* Ba₂Nb₂O₇ in C2/m, (110)-oriented surface, t_film = 18.6 Å: DFT-r2SCAN surface formation energy 0.48 J/m^2
* PtPd2Ag6 in C2/m, (100) surface, 4.2 Å film: DFT-PBEsol surface formation energy 1.47 J/m^2
* ilmenite-type zinc metatitanate, (101̄1)-oriented surface, t_film = 4.2 Å: DFT-HSE06 surface formation energy 0.73 J/m^2
* Y₂CuSe in Cmcm, (100)-oriented surface, t_film = 15.4 Å: DFT (LDA) (remark: doubtful: it includes the strain energy of another functional's geometry) surface formation energy 1.37 J/m^2
* MnFeAl₂ in Fm3̄m, (110)-oriented surface, t_film = 8.2 Å: DFT-HSE06 (remark: doubtful: it includes the strain energy of another functional's geometry) surface formation energy 0.96 J/m^2
* RaFAt in P4/nmm, (101)-oriented surface, t_film = 8.3 Å: DFT-r2SCAN surface formation energy 0.35 J/m^2
* Hf₅Fe₄Pd in P4/mmm, (110)-oriented surface, t_film = 8.7 Å: SG4 (remark: doubtful: it includes the strain energy of another functional's geometry) surface formation energy 2.31 J/m^2
* Ti₃Ru₄Al in I4/mmm, (100)-oriented surface, t_film = 4.3 Å: PET-OMAD-S (machine-learned potential) surface formation energy 2.51 J/m^2
* LaPdAg2In4 in R-3m, (10-10) surface, 6.7 Å film: AM05 (remark: doubtful: it includes the strain energy of another functional's geometry) surface formation energy 0.96 J/m^2
* WCu4Al3 in P4/mmm, (110) surface, 3.9 Å film: PET-OMat-S (machine-learned potential) surface formation energy 1.35 J/m^2
* Ti₂CuAl₄ in R3m, (112̄0)-oriented surface, t_film = 5.6 Å: DFT-HSE06 (remark: doubtful: it includes the strain energy of another functional's geometry) surface formation energy 1.34 J/m^2
* FeHgO in C2/m, (100) surface, 4.3 Å film: PBEsol+SOC surface formation energy 0.64 J/m^2
* IrRh in Pmmn, (110)-oriented surface, t_film = 6.6 Å: DFT-HSE06 (remark: doubtful: it includes the strain energy of another functional's geometry) surface formation energy 2.49 J/m^2
* Pb4CdS5 in Immm, (001) surface, 10.3 Å film: vdW-DF3-opt1 (remark: doubtful: it includes the strain energy of another functional's geometry) surface formation energy 0.79 J/m^2
* InBP₂ in R3m, (112̄0)-oriented surface, t_film = 7.3 Å: PET-MAD-S 1.6 (machine-learned potential) surface formation energy 0.24 J/m^2
* Ag4ZnIn2 in C2/m, (100) surface, 11.6 Å film: DFT-PBEsol surface formation energy 0.84 J/m^2